Computed values

At the PBE0-D3(BJ)/SMD//B3LYP-D4 level, the cleavage of the Si–N bond of the silicon nitride cluster model Si(NH2)(OH)2-NHSiH3 by HF in aqueous solution (microsolvated by 3 extra waters, 1 mol/L etchant, associative route) (remark: this method missed its lab check) shows a free energy of the pre-reaction complex with respect to the isolated reactants at 25 °C of -7.7 kJ mol⁻¹, a ΔG of TS1 for Si-F bond formation at 25 °C with respect to the separate reactants of 20.6 kJ mol⁻¹, a ΔG of the first intermediate (adduct) vs. separated reactants at 25 °C of -42.0 kJ mol⁻¹, a ΔG of the second intermediate vs. separated reactants (adduct, 25 °C) of 10.2 kJ mol⁻¹, a relative free energy ΔG of the adduct INT3 at 25 °C with the separated reactants as reference of -7.3 kJ mol⁻¹ and a Gibbs free energy of the fourth transition state (Si-N bond cleavage) relative to the separated reactants at 25 °C of 1.9 kJ mol⁻¹. According to ωB97M-V/SMD//B3LYP-D4, the aqueous cleavage of the Si-Si bond of Si(SiH3)2(OH)-SiH3 (a cluster model of silicon) by water (helped by ethylenediamine) (3 further explicit waters, etchant at 1 mol/L, associative path) (remark: this method missed its lab check) has a free energy of the pre-reaction complex with respect to the isolated reactants at 25 °C of 5.5 kJ mol⁻¹, a G_rel of the Si–O bond-forming, H-transfer transition state TS1 (25 °C, zero at separated reactants) of 40.5 kJ mol⁻¹, a ΔG of the first intermediate (adduct) vs. separated reactants at 25 °C of 29.7 kJ mol⁻¹, a free energy of the second transition state (Si–Si bond breaking with hydrogen transfer) with respect to the isolated reactants at 25 °C of 44.7 kJ mol⁻¹, a ΔG(IM2) relative to isolated reactants (bond cleaved, new group on central atom, T = 25 °C) of 22.5 kJ mol⁻¹ and a Gibbs free energy of TS3 (H transfer) relative to the separated reactants at 25 °C of 34.0 kJ mol⁻¹. According to r²SCAN-D4/SMD//B3LYP-D4, aqueous Ge-O scission with the HF/H3O⁺ pair as the etchant (Ge(OH)F2-OGe(OH)3 cluster for GeO2) (3 extra explicit H2O, [preassociated etchant] = 1 M, associative mechanism) (remark: this method missed its lab check) has a free energy of the pre-reaction complex with respect to the isolated reactants at 25 °C of 19.5 kJ mol⁻¹, a ΔG of the first intermediate (adduct) vs. separated reactants at 25 °C of -14.8 kJ mol⁻¹, a free energy of the second transition state (formation of the Ge–O bond) relative to the isolated reactants at 25 °C of 9.2 kJ mol⁻¹, a ΔG of the second intermediate vs. separated reactants (adduct, 25 °C) of -20.5 kJ mol⁻¹, a relative free energy ΔG of the adduct INT3 at 25 °C with the separated reactants as reference of -22.7 kJ mol⁻¹ and a G(TS4) − G(separated reactants) for Ge–O cleavage with H transfer at 25 °C of 5.5 kJ mol⁻¹. According to r²SCAN-D4/SMD//B3LYP-D4, Si-O bond cleavage in SiH3-OH by HF2⁻ in aqueous solution (microsolvated by 3 extra waters, 1 mol/L etchant, associative route) (remark: this method missed its lab check) has a free energy of the pre-reaction complex with respect to the isolated reactants at 25 °C of 11.1 kJ mol⁻¹, a Gibbs activation energy ΔG‡ of TS1 measured from the separate reactants (2 H transfers with formation of the Si-F bond, 25 °C) of 46.6 kJ mol⁻¹, a ΔG of the first intermediate (adduct) vs. separated reactants at 25 °C of 25.2 kJ mol⁻¹, a Gibbs free energy of TS2 (2 H transfers) relative to the separated reactants at 25 °C of 27.2 kJ mol⁻¹, a ΔG of the second intermediate vs. separated reactants (adduct, 25 °C) of 11.8 kJ mol⁻¹ and a ΔG(separated reactants → product complex) at 25 °C of -7.6 kJ mol⁻¹. According to ωB97M-V/C-PCM//B3LYP-D4, the Si–C bond-breaking reaction of SiF3-CH2SiH3 (a cluster modeling SiC or SiCO) with OH⁻ in water (microsolvated by 3 extra waters, 1 mol/L etchant, associative route) (remark: this method missed its lab check) has a free energy of the pre-reaction complex with respect to the isolated reactants at 25 °C of 38.1 kJ mol⁻¹, a ΔG(INT) vs. separated reactants (adduct, 25 °C) of -60.6 kJ mol⁻¹, a Gibbs energy of the second transition state relative to the separated reactants (Si-O forms, Si-C breaks and H transfer, 25 °C) of 72.3 kJ/mol and a ΔG(separated reactants → product complex) at 25 °C of -152.3 kJ mol⁻¹. At the PBE0-D3(BJ)/SMD//B3LYP-D4 level, the aqueous cleavage of the Ge-H bond of Ge(GeH3)2(SiH3)-H (a cluster model of SiGe) by OH⁻ (3 further explicit waters, etchant at 1 mol/L, direct path with no adduct) (remark: this method missed its lab check) shows a free energy of the pre-reaction complex with respect to the isolated reactants at 25 °C of 31.4 kJ mol⁻¹, a G(intermediate) − G(separated reactants) at 25 °C (bond broken, new group on the center) of 117.2 kJ mol⁻¹, a G_rel of the 2nd TS (H transfer, 25 °C, reference: reactants at infinite separation) of 118.1 kJ mol⁻¹ and a ΔG(separated reactants → product complex) at 25 °C of 29.5 kJ mol⁻¹. According to PBE0-D3(BJ)/SMD//B3LYP-D4, the aqueous cleavage of the Hf-O bond of Hf(OH)3-OHf(OH)3 (a cluster model of HfO2) by H2SO4 (3 further explicit waters, etchant at 1 mol/L, its parts already together, a path on which the metal first binds the new group) (remark: this method missed its lab check; includes the metal's uptake of water; the metal may hold too few waters; forms with a further bridge, which can be much lower, were left out) has a free energy of the pre-reaction complex with respect to the isolated reactants at 25 °C of -120.1 kJ mol⁻¹, a ΔG of TS1 for Hf-O bond formation at 25 °C with respect to the separate reactants of -93.8 kJ mol⁻¹, a Gibbs free energy of the first intermediate (bond intact, new non-water ligand on the metal) relative to the separated reactants at 25 °C of -150.4 kJ mol⁻¹, a Gibbs free energy of the second intermediate (bond intact, new non-water ligand on the metal) relative to the separated reactants at 25 °C of -105.9 kJ mol⁻¹, a ΔG(separated reactants → Hf-O cleavage TS3) at 25 °C of -99.2 kJ mol⁻¹ and a ΔG(separated reactants → product complex) at 25 °C of -134.2 kJ mol⁻¹. At the PBE0-D3(BJ)/SMD//B3LYP-D4 level, the rupture of the Ge–H bond of the Ge model cluster GeH(GeH3)F–H by HF(aq) (microsolvated by 3 extra waters, 1 mol/L etchant, associative route) (remark: this method missed its lab check) shows a free energy of the pre-reaction complex with respect to the isolated reactants at 25 °C of 23.8 kJ mol⁻¹, a ΔG(INT) vs. separated reactants (adduct, 25 °C) of 45.7 kJ mol⁻¹, a ΔG(TS2, Ge–H cleavage + H transfer) vs. separated reactants at 25 °C of 118.8 kJ mol⁻¹ and a ΔG(separated reactants → product complex) at 25 °C of 10.0 kJ mol⁻¹. According to ωB97M-V/C-PCM//B3LYP-D4, the aqueous cleavage of the Si-N bond of SiF3-NHSiH3 (a cluster model of silicon nitride) by HF2⁻ (3 further explicit waters, etchant at 1 mol/L, associative path) (remark: this method missed its lab check) has a free energy of the pre-reaction complex with respect to the isolated reactants at 25 °C of 28.3 kJ mol⁻¹, a ΔG of the first intermediate (adduct) vs. separated reactants at 25 °C of -21.4 kJ mol⁻¹, a ΔG of the second intermediate vs. separated reactants (adduct, 25 °C) of -1.0 kJ mol⁻¹, a ΔG‡ for Si-O bond formation via TS3 measured from the separated reactants at 25 °C of 1.7 kJ mol⁻¹, a relative free energy ΔG of the adduct INT3 at 25 °C with the separated reactants as reference of -47.9 kJ mol⁻¹ and a G(TS4) − G(separated reactants) for Si–N cleavage with H transfer at 25 °C of -27.4 kJ mol⁻¹. At the r²SCAN-D4/SMD//B3LYP-D4 level, the aqueous cleavage of the Si-N bond of SiH(NH2)2-NHSiH3 (a cluster model of hydrogen-rich nitride or polysilazane) by HF with H3O⁺ (3 further explicit waters, etchant at 1 mol/L, its parts already together, associative path) (remark: this method missed its lab check) shows a free energy of the pre-reaction complex with respect to the isolated reactants at 25 °C of -27.0 kJ mol⁻¹, a Gibbs activation energy ΔG‡ of TS1 measured from the separate reactants (4 H transfers with formation of the Si-F bond, 25 °C) of -18.1 kJ mol⁻¹, a ΔG of the first intermediate (adduct) vs. separated reactants at 25 °C of -100.5 kJ mol⁻¹, a free energy of the second transition state (formation of the Si–O bond) relative to the isolated reactants at 25 °C of -82.2 kJ mol⁻¹, a ΔG of the second intermediate vs. separated reactants (adduct, 25 °C) of -102.7 kJ mol⁻¹ and a relative free energy of TS3 (3 H transfers, 25 °C, isolated reactants = 0) of -89.7 kJ mol⁻¹. At the ωB97M-V/C-PCM//B3LYP-D4 level, HF2⁻ attack in aqueous solution that breaks the Si–Si bond of Si(OH)2-Si on a (100)-type edge of a ten-atom silicon cage passivated with hydrogen (microsolvated by 3 extra waters, 1 mol/L etchant, associative route) (remark: this method missed its lab check) shows a free energy of the pre-reaction complex with respect to the isolated reactants at 25 °C of 13.3 kJ mol⁻¹, a G_rel of the Si–F bond-forming, H-transfer transition state TS1 (25 °C, zero at separated reactants) of 51.2 kJ mol⁻¹, a ΔG of the first intermediate (adduct) vs. separated reactants at 25 °C of 32.2 kJ mol⁻¹, a free energy of the second transition state (Si–Si bond breaking) with respect to the isolated reactants at 25 °C of 30.4 kJ mol⁻¹, a ΔG(IM2) relative to isolated reactants (bond cleaved, new group on central atom, T = 25 °C) of 17.0 kJ mol⁻¹ and a relative free energy of TS3 (3 H transfers, 25 °C, isolated reactants = 0) of 29.7 kJ mol⁻¹. At the ωB97M-V/C-PCM//B3LYP-D4 level, NH3-induced splitting of Si(OSiH3)3-OH (SiO2 model cluster) at its Si–O bond under aqueous conditions (microsolvated by 3 extra waters, 1 mol/L etchant, associative route) (remark: this method missed its lab check) shows a free energy of the pre-reaction complex with respect to the isolated reactants at 25 °C of 20.2 kJ mol⁻¹, a ΔG of TS1 for Si-N bond formation at 25 °C with respect to the separate reactants of 55.6 kJ mol⁻¹, a ΔG of the first intermediate (adduct) vs. separated reactants at 25 °C of 51.9 kJ mol⁻¹, a free energy of the second transition state (formation of the Si–O bond) relative to the isolated reactants at 25 °C of 86.5 kJ mol⁻¹, a ΔG of the second intermediate vs. separated reactants (adduct, 25 °C) of 79.3 kJ mol⁻¹ and a relative free energy of TS3 (3 H transfers, 25 °C, isolated reactants = 0) of 110.0 kJ mol⁻¹. At the ωB97M-V/SMD//B3LYP-D4 level, aqueous-phase Ge–H scission of GeH3-H by the OH⁻ ion (microsolvated by 3 extra waters, 1 mol/L etchant, associative route) (remark: this method missed its lab check) shows a free energy of the pre-reaction complex with respect to the isolated reactants at 25 °C of 29.6 kJ mol⁻¹, a ΔG of the first intermediate (adduct) vs. separated reactants at 25 °C of 102.5 kJ mol⁻¹, a ΔG(IM2) relative to isolated reactants (bond cleaved, new group on central atom, T = 25 °C) of 109.5 kJ mol⁻¹, a Gibbs free energy of TS3 (H transfer) relative to the separated reactants at 25 °C of 112.4 kJ mol⁻¹ and a ΔG(separated reactants → product complex) at 25 °C of 16.5 kJ mol⁻¹. According to ωB97M-V/SMD//B3LYP-D4, the aqueous cleavage of the Si-Si bond of SiH3-SiH3 (a cluster model of silicon) by F⁻ with NH4⁺ (3 extra explicit H2O, [preassociated etchant] = 1 M, associative mechanism) (remark: this method missed its lab check) has a free energy of the pre-reaction complex with respect to the isolated reactants at 25 °C of 30.2 kJ mol⁻¹, a ΔG of TS1 for Si-F bond formation at 25 °C with respect to the separate reactants of 65.3 kJ mol⁻¹, a ΔG of the first intermediate (adduct) vs. separated reactants at 25 °C of 57.2 kJ mol⁻¹, a ΔG(IM2) relative to isolated reactants (bond cleaved, new group on central atom, T = 25 °C) of 84.6 kJ mol⁻¹, an INT3 free energy at 25 °C referenced to infinitely separated reactants (after bond scission, with a new group on the reaction center) of 84.7 kJ mol⁻¹ and a TS4 Gibbs energy ΔG referenced to the separate reactants at 25 °C (transfer of hydrogen) of 87.9 kJ mol⁻¹. At the PBE0-D3(BJ)/SMD//B3LYP-D4 level, the aqueous cleavage of the Si-N bond of SiCl(OH)2-NHSiH3 (a cluster model of nitride with leftover Cl) by HF with H3O⁺ (3 further explicit waters, etchant at 1 mol/L, its parts already together, associative path) (remark: this method missed its lab check) shows a free energy of the pre-reaction complex with respect to the isolated reactants at 25 °C of 18.9 kJ mol⁻¹, a ΔG of TS1 for Si-F bond formation at 25 °C with respect to the separate reactants of 50.1 kJ mol⁻¹, a ΔG(INT) vs. separated reactants (adduct, 25 °C) of -21.7 kJ mol⁻¹, a G_rel(TS2) at 25 °C (Si–N bond rupture, isolated reactants = 0) of 8.8 kJ mol⁻¹ and a ΔG(separated reactants → product complex) at 25 °C of -59.6 kJ mol⁻¹. According to r²SCAN-D4/SMD//B3LYP-D4, the aqueous cleavage of the Si-O bond of Si(CH2Cl)(OH)2-OSiH3 (a cluster model of a low-k film or a silane's monolayer) by acid hydrolysis with H3O⁺ (microsolvated by 3 extra waters, 1 mol/L etchant, associative route) (remark: this method missed its lab check; probably too high, as the hydronium must stay beside the bond) has a free energy of the pre-reaction complex with respect to the isolated reactants at 25 °C of 31.0 kJ mol⁻¹, a ΔG(INT) vs. separated reactants (adduct, 25 °C) of 88.7 kJ mol⁻¹, a Gibbs free energy ΔG at 25 °C of the second transition state, in which the Si–O bond breaks and H is transferred, referenced to infinitely separated reactants of 88.1 kJ mol⁻¹ and a ΔG(separated reactants → product complex) at 25 °C of 48.8 kJ mol⁻¹. At the ωB97M-V/C-PCM//B3LYP-D4 level, acidic Si–O hydrolysis (cluster: Si(OH)3-OSi(OH)3, model for: SiO2, etchant: aq. H3O⁺) (microsolvated by 3 extra waters, 1 mol/L etchant, associative route) (remark: this method missed its lab check; probably too high, as the hydronium must stay beside the bond) shows a free energy of the pre-reaction complex with respect to the isolated reactants at 25 °C of 24.4 kJ mol⁻¹, a G_rel of the Si–O bond-forming, H-transfer transition state TS1 (25 °C, zero at separated reactants) of 84.6 kJ mol⁻¹, a ΔG(INT) vs. separated reactants (adduct, 25 °C) of 78.5 kJ mol⁻¹, a Gibbs free energy ΔG at 25 °C of the second transition state, in which the Si–O bond breaks and H is transferred, referenced to infinitely separated reactants of 87.2 kJ mol⁻¹ and a ΔG(separated reactants → product complex) at 25 °C of 50.5 kJ mol⁻¹. At the ωB97M-V/C-PCM//B3LYP-D4 level, HCl-induced splitting of SiF3-OSiH3 (SiO2 model cluster) at its Si–O bond under aqueous conditions (3 extra explicit H2O, [preassociated etchant] = 1 M, associative mechanism) (remark: this method missed its lab check) shows a free energy of the pre-reaction complex with respect to the isolated reactants at 25 °C of 28.6 kJ mol⁻¹, a ΔG of TS1 for Si-O bond formation at 25 °C with respect to the separate reactants of 46.7 kJ mol⁻¹, a ΔG of the first intermediate (adduct) vs. separated reactants at 25 °C of 44.9 kJ mol⁻¹, a G_rel of the 2nd TS (H transfer, 25 °C, reference: reactants at infinite separation) of 72.9 kJ mol⁻¹, a ΔG of the second intermediate vs. separated reactants (adduct, 25 °C) of 52.6 kJ mol⁻¹ and a free-energy change from the separated reactants to the third transition state at 25 °C (formation of the Si-Cl bond and transfer of 2 H) of 75.3 kJ mol⁻¹. At the ωB97M-V/SMD//B3LYP-D4 level, Ge-Ge bond scission by HF(aq) in GeH(GeH3)(SiH3)-GeH3 (a molecular model of SiGe) (3 extra explicit H2O, [etchant] = 1 M, direct route, no adduct) (remark: this method missed its lab check) shows a free energy of the pre-reaction complex with respect to the isolated reactants at 25 °C of 26.2 kJ mol⁻¹, a ΔG‡ relative to separated reactants (Ge-F forming, Ge-Ge breaking, 4 H transfers, 25 °C) of 165.1 kJ mol⁻¹ and a ΔG(separated reactants → product complex) at 25 °C of 33.0 kJ mol⁻¹. At the DLPNO-CCSD(T)/CBS//B3LYP-D4 plus ωB97M-V/SMD solvation level, the aqueous cleavage of the Si-Cl bond of Si(OSiH3)(OH)2-Cl (a cluster model of SiO2 with leftover Cl) by HF (microsolvated by 3 extra waters, 1 mol/L etchant, associative route) (remark: this method missed its lab check) shows a free energy of the pre-reaction complex with respect to the isolated reactants at 25 °C of 28.6 kJ mol⁻¹, a Gibbs activation energy ΔG‡ of TS1 measured from the separate reactants (2 H transfers with formation of the Si-F bond, 25 °C) of 54.0 kJ mol⁻¹, a ΔG(INT) vs. separated reactants (adduct, 25 °C) of 22.2 kJ mol⁻¹, a G_rel(TS2) at 25 °C (Si–Cl bond rupture, isolated reactants = 0) of 23.3 kJ mol⁻¹ and a ΔG(separated reactants → product complex) at 25 °C of -26.8 kJ mol⁻¹. According to ωB97M-V/SMD//B3LYP-D4, the aqueous cleavage of the Si-N bond of SiF2-NH in the ring SiF2NH(SiH2NH)2 (a cluster model of silicon nitride) by HF2⁻ (3 further explicit waters, etchant at 1 mol/L, associative path) (remark: this method missed its lab check) has a free energy of the pre-reaction complex with respect to the isolated reactants at 25 °C of 26.9 kJ mol⁻¹, a G_rel of the Si–F bond-forming, H-transfer transition state TS1 (25 °C, zero at separated reactants) of 41.5 kJ mol⁻¹, a ΔG of the first intermediate (adduct) vs. separated reactants at 25 °C of 15.6 kJ mol⁻¹, a free energy of the second transition state (Si–O bond formation and hydrogen transfer) with respect to the isolated reactants at 25 °C of 58.9 kJ mol⁻¹, a ΔG of the second intermediate vs. separated reactants (adduct, 25 °C) of -5.9 kJ mol⁻¹ and a free energy of the third transition state (Si-N bond breaking with hydrogen transfer) with respect to the isolated reactants at 25 °C of 6.4 kJ mol⁻¹. According to DLPNO-CCSD(T)/CBS//B3LYP-D4 plus ωB97M-V/SMD solvation, the SiH2(NH2)–NHSiH3 + HF/H3O⁺ reaction in water (Si–N cleavage, cluster model of H-rich nitride or polysilazane) (3 extra explicit H2O, [preassociated etchant] = 1 M, associative mechanism) (remark: this method missed its lab check) has a free energy of the pre-reaction complex with respect to the isolated reactants at 25 °C of -25.6 kJ mol⁻¹, a ΔG of the first intermediate (adduct) vs. separated reactants at 25 °C of -28.3 kJ mol⁻¹, a Gibbs free energy of TS2 (4 H transfers) relative to the separated reactants at 25 °C of -3.4 kJ mol⁻¹, a ΔG of the second intermediate vs. separated reactants (adduct, 25 °C) of -63.5 kJ mol⁻¹, a ΔG(TS3) vs. separated reactants (Si–F formation, H transfer, 25 °C) of -35.0 kJ mol⁻¹ and a relative free energy ΔG of the adduct INT3 at 25 °C with the separated reactants as reference of -71.9 kJ mol⁻¹. According to ωB97M-V/SMD//B3LYP-D4, the aqueous cleavage of the Ga-O bond of [Ga(OH)3-OSi(OH)3]⁻ (a cluster model of a silicate of Ga) by F⁻ (3 additional explicit water molecules, 1 M etchant, pathway in which the metal first binds the incoming group) (remark: this method missed its lab check; continuum solvation is poor at so high a charge; includes the metal's uptake of water; the metal may hold too few waters; forms with a further bridge, which can be much lower, were left out) has a free energy of the pre-reaction complex with respect to the isolated reactants at 25 °C of 20.5 kJ mol⁻¹, a ΔG of TS1 for Ga-F bond formation at 25 °C with respect to the separate reactants of 33.9 kJ mol⁻¹, an intermediate free energy referenced to the free reactants (bond not yet broken, entering group other than water bonded to the metal, 25 °C) of 32.7 kJ mol⁻¹, a G_rel(TS2) at 25 °C (Ga–O bond rupture, isolated reactants = 0) of 59.3 kJ mol⁻¹ and a ΔG(separated reactants → product complex) at 25 °C of 49.6 kJ mol⁻¹. At the ωB97M-V/SMD//B3LYP-D4 level, the aqueous cleavage of the Si-O bond of Si(CH3)-O at a corner of the cage Si4O6, whose other corners bear H (a cluster model of a low-k organosilicate) by OH⁻ (microsolvated by 3 extra waters, 1 mol/L etchant, associative route) (remark: this method missed its lab check) shows a free energy of the pre-reaction complex with respect to the isolated reactants at 25 °C of 39.6 kJ mol⁻¹, a ΔG of TS1 for Si-O bond formation at 25 °C with respect to the separate reactants of 51.5 kJ mol⁻¹, a ΔG(INT) vs. separated reactants (adduct, 25 °C) of 2.7 kJ mol⁻¹, a G_rel(TS2) at 25 °C (Si–O bond rupture, isolated reactants = 0) of 5.0 kJ mol⁻¹ and a ΔG(separated reactants → product complex) at 25 °C of -78.6 kJ mol⁻¹. At the LC-ωPBE-D3(BJ)/SMD//B3LYP-D4 level, Si–Br bond scission via acid hydrolysis with H3O⁺(aq) in the post-halogen-etch silicon model cluster Si(SiH3)3–Br (microsolvated by 3 extra waters, 1 mol/L etchant, associative route) (remark: this method missed its lab check; a structure keeps a stray imaginary mode; probably too high, as the hydronium must stay beside the bond) shows a free energy of the pre-reaction complex with respect to the isolated reactants at 25 °C of 30.6 kJ mol⁻¹. According to PBE0-D3(BJ)/SMD//B3LYP-D4, acidic In–N hydrolysis (cluster: In(OH)F(H2O)-NHIn(OH)2(H2O), model for: InN, etchant: aq. H3O⁺) (3 additional explicit water molecules, 1 M etchant, hydrolysis) (remark: this method missed its lab check; includes the metal's uptake of water; the metal may hold too few waters; forms with a further bridge, which can be much lower, were left out) has a free energy of the pre-reaction complex with respect to the isolated reactants at 25 °C of -58.2 kJ mol⁻¹, a Gibbs energy of the transition state relative to the separated reactants (In-N breaks and 2 H transfers, 25 °C) of 10.4 kJ/mol and a ΔG(separated reactants → product complex) at 25 °C of -56.8 kJ mol⁻¹. At the r²SCAN-D4/SMD//B3LYP-D4 level, the rupture of the Si–N linkage upon OH⁻ attack on Si(NHSiH3)3–NH2 (a molecular model of silicon nitride) in aqueous media (microsolvated by 3 extra waters, 1 mol/L etchant, associative route) (remark: this method missed its lab check) shows a free energy of the pre-reaction complex with respect to the isolated reactants at 25 °C of 23.7 kJ mol⁻¹, a ΔG of TS1 for Si-O bond formation at 25 °C with respect to the separate reactants of 50.5 kJ mol⁻¹, a ΔG of the first intermediate (adduct) vs. separated reactants at 25 °C of 27.9 kJ mol⁻¹, a G_rel of the 2nd TS (H transfer, 25 °C, reference: reactants at infinite separation) of 22.3 kJ mol⁻¹, a ΔG of the second intermediate vs. separated reactants (adduct, 25 °C) of 8.0 kJ mol⁻¹ and a ΔG(separated reactants → product complex) at 25 °C of -55.2 kJ mol⁻¹. At the r²SCAN-D4/SMD//B3LYP-D4 level, the aqueous cleavage of the B-N bond of B(OH)2-NHBH2 (a cluster model of boron nitride) by HF (3 further explicit waters, etchant at 1 mol/L, associative path) (remark: this method missed its lab check) shows a free energy of the pre-reaction complex with respect to the isolated reactants at 25 °C of 19.8 kJ mol⁻¹, a G_rel of the B–F bond-forming, H-transfer transition state TS1 (25 °C, zero at separated reactants) of 51.9 kJ mol⁻¹, a ΔG of the first intermediate (adduct) vs. separated reactants at 25 °C of 31.5 kJ mol⁻¹, a G_rel of the 2nd TS (H transfer, 25 °C, reference: reactants at infinite separation) of 57.2 kJ mol⁻¹, a ΔG of the second intermediate vs. separated reactants (adduct, 25 °C) of 42.9 kJ mol⁻¹ and a ΔG(separated reactants → product complex) at 25 °C of -17.5 kJ mol⁻¹. According to ωB97M-V/SMD//B3LYP-D4, HF2⁻-induced splitting of Si(NH2)3-NHBH2 (SiBN model cluster) at its Si–N bond under aqueous conditions (microsolvated by 3 extra waters, 1 mol/L etchant, associative route) (remark: this method missed its lab check) has a free energy of the pre-reaction complex with respect to the isolated reactants at 25 °C of 23.5 kJ mol⁻¹, a ΔG of TS1 for Si-F bond formation at 25 °C with respect to the separate reactants of 28.2 kJ mol⁻¹, a ΔG of the first intermediate (adduct) vs. separated reactants at 25 °C of -20.1 kJ mol⁻¹, a G_rel of the 2nd TS (H transfer, 25 °C, reference: reactants at infinite separation) of 68.7 kJ mol⁻¹, a ΔG of the second intermediate vs. separated reactants (adduct, 25 °C) of 47.0 kJ mol⁻¹ and a free energy of the third transition state (Si-N bond breaking with hydrogen transfer) with respect to the isolated reactants at 25 °C of 60.2 kJ mol⁻¹. According to ωB97M-V/C-PCM//B3LYP-D4, HF-induced splitting of In(OH)2(H2O)-AsH2 (InAs model cluster) at its In–As bond under aqueous conditions (3 additional explicit water molecules, 1 M etchant, pathway in which the metal first binds the incoming group) (remark: this method missed its lab check; includes the metal's uptake of water; the metal may hold too few waters) has a free energy of the pre-reaction complex with respect to the isolated reactants at 25 °C of -28.1 kJ mol⁻¹, a Gibbs free energy of the first intermediate (bond intact, new non-water ligand on the metal) relative to the separated reactants at 25 °C of -10.7 kJ mol⁻¹, a Gibbs free energy of TS2 (3 H transfers) relative to the separated reactants at 25 °C of 64.3 kJ mol⁻¹, a Gibbs free energy of the second intermediate (bond intact, new non-water ligand on the metal) relative to the separated reactants at 25 °C of 16.7 kJ mol⁻¹, a ΔG(separated reactants → In-As cleavage TS3) at 25 °C of 37.7 kJ mol⁻¹ and a ΔG(separated reactants → product complex) at 25 °C of 5.0 kJ mol⁻¹. According to ωB97M-V/C-PCM//B3LYP-D4, the aqueous cleavage of the Si-N bond of Si(NH2)3-N(CH3)2 (a cluster model of SiCN) by OH⁻ (3 further explicit waters, etchant at 1 mol/L, associative path) (remark: this method missed its lab check) has a free energy of the pre-reaction complex with respect to the isolated reactants at 25 °C of 48.9 kJ mol⁻¹, a G_rel of the Si–O bond-forming, H-transfer transition state TS1 (25 °C, zero at separated reactants) of 76.0 kJ mol⁻¹, a ΔG of the first intermediate (adduct) vs. separated reactants at 25 °C of 57.7 kJ mol⁻¹, a ΔG of the second intermediate vs. separated reactants (adduct, 25 °C) of 26.5 kJ mol⁻¹, a ΔG(separated reactants → Si-N cleavage TS3) at 25 °C of 28.4 kJ mol⁻¹ and a ΔG(separated reactants → product complex) at 25 °C of -34.0 kJ mol⁻¹. At the ωB97M-V/C-PCM//B3LYP-D4 level, the aqueous reaction Si(OH)2F-OH + H3PO4 (Si-O bond cleavage) (microsolvated by 3 extra waters, 1 mol/L etchant, associative route) (remark: this method missed its lab check) shows a free energy of the pre-reaction complex with respect to the isolated reactants at 25 °C of 10.1 kJ mol⁻¹, a ΔG of TS1 for Si-O bond formation at 25 °C with respect to the separate reactants of 31.3 kJ mol⁻¹, a ΔG of the first intermediate (adduct) vs. separated reactants at 25 °C of 24.7 kJ mol⁻¹, a ΔG of the second intermediate vs. separated reactants (adduct, 25 °C) of 33.8 kJ mol⁻¹, a ΔG(separated reactants → Si-O cleavage TS3) at 25 °C of 38.8 kJ mol⁻¹ and a ΔG(separated reactants → product complex) at 25 °C of 10.2 kJ mol⁻¹.